Computed values

- cubic MnCoAgSn (F-43m), uniaxially strained by +0.8% along [111]: WC DOS near E$_F$ (about ±0.2 eV) 0.801 states/eV per atom, ⟨v$_F$⟩ 3.714 10⁵ m/s, spin polarization near E$_F$ -37.91 %, maximum atom-resolved spin moment 3.405 μB
- yuanjiangite (AuSn), uniaxially strained by +1% along [1-100]: PW91 DOS near E$_F$ (about ±0.2 eV) 0.333 states/eV per atom, ⟨v$_F$⟩ 11.26 10⁵ m/s
- hexagonal WReS$_4$ (P-6m2), under 1 GPa pressure: rVV10 DOS near E$_F$ (about ±0.2 eV) 0.533 states/eV per atom, spin polarization near E$_F$ 21.16 %, maximum atom-resolved spin moment 0.332 μB
- V4MoN5 (R-3m): PBEsol (remark: doubtful) DOS near E$_F$ (about ±0.2 eV) 0.829 states/eV per atom
- tetragonal HgPbSe$_2$ (P4/mmm): PBE+D3(BJ) DOS near E$_F$ (about ±0.2 eV) 0.248 states/eV per atom, ⟨v$_F$⟩ 6.900 10⁵ m/s
- HgCd (R-3m): LDA DOS near E$_F$ (about ±0.2 eV) 0.319 states/eV per atom, ⟨v$_F$⟩ 13.22 10⁵ m/s
- cubic NbGe (Fm-3m): r²SCAN DOS near E$_F$ (about ±0.2 eV) 0.700 states/eV per atom, ⟨v$_F$⟩ 5.149 10⁵ m/s
- tetragonal Co$_3$Au$_3$PdZn (P4mm), using the Co$_3$Pt$_3$PdZn cell parameters: PBEsol DOS near E$_F$ (about ±0.2 eV) 0.980 states/eV per atom, spin polarization near E$_F$ -70.10 %, maximum atom-resolved spin moment 1.765 μB
- CuSn4 (Ccce), -2% uniaxial strain along [010]: PBEsol DOS near E$_F$ (about ±0.2 eV) 0.454 states/eV per atom
- trigonal PtCo$_2$Ni (P3m1): PBE DOS near E$_F$ (about ±0.2 eV) 0.856 states/eV per atom, ⟨v$_F$⟩ 3.622 10⁵ m/s, spin polarization near E$_F$ -59.83 %, maximum atom-resolved spin moment 1.818 μB
- rhombohedral Hg$_2$BiCl (R3m), under 1.5 GPa pressure: PBE DOS near E$_F$ (about ±0.2 eV) 0.197 states/eV per atom
- cubic VGa$_3$ (Pm-3n), under 10 GPa pressure: PBE (remark: not the ground state) DOS near E$_F$ (about ±0.2 eV) 0.845 states/eV per atom, spin polarization near E$_F$ 62.15 %, maximum atom-resolved spin moment 0.451 μB
- SiWO4 (Cmmm): revTPSS DOS near E$_F$ (about ±0.2 eV) 0.217 states/eV per atom
- Cu3Au-type LiAu$_3$: LDA (remark: doubtful) DOS near E$_F$ (about ±0.2 eV) 0.238 states/eV per atom
- orthorhombic SrCd$_2$S$_3$ (Cmmm): r²SCAN DOS near E$_F$ (about ±0.2 eV) 0.078 states/eV per atom
- hexagonal Sc$_2$GaBi$_3$ (P-6m2): PBE DOS near E$_F$ (about ±0.2 eV) 0.677 states/eV per atom
- tetragonal NaRhGe$_3$ (I4mm): PBE DOS near E$_F$ (about ±0.2 eV) 0.436 states/eV per atom
- BaLaCo2O6 (P4/mmm), +2% biaxial strain in the (001) plane, other dimensions held: PBEsol DOS near E$_F$ (about ±0.2 eV) 0.797 states/eV per atom, spin polarization near E$_F$ -75.21 %, average in-plane stress (tensile positive) 7.103 GPa
- hexagonal Li$_2$PbSi (P6$_3$/mmc), under 1 GPa pressure: PW91 (remark: doubtful) DOS near E$_F$ (about ±0.2 eV) 0.357 states/eV per atom
- ScTaB4 (Pmmm): r²SCAN DOS near E$_F$ (about ±0.2 eV) 0.110 states/eV per atom
- CuInNF (R3m): PBEsol DOS near E$_F$ (about ±0.2 eV) 0.229 states/eV per atom, ⟨v$_F$⟩ 1.950 10⁵ m/s
- tetragonal BaAl$_4$ (I4/mmm), biaxial ε$_∥$ = +1.5%, (001) plane: PBEsol DOS near E$_F$ (about ±0.2 eV) 0.301 states/eV per atom, strain energy 3.143 meV per atom, average in-plane stress (tensile positive) 1.371 GPa
- W3TaSi5 (Cm): LDA DOS near E$_F$ (about ±0.2 eV) 0.375 states/eV per atom
- rhombohedral PbSnPBi (R3m), using the PbSnPSb cell parameters: PBE DOS near E$_F$ (about ±0.2 eV) 0.384 states/eV per atom, ⟨v$_F$⟩ 6.946 10⁵ m/s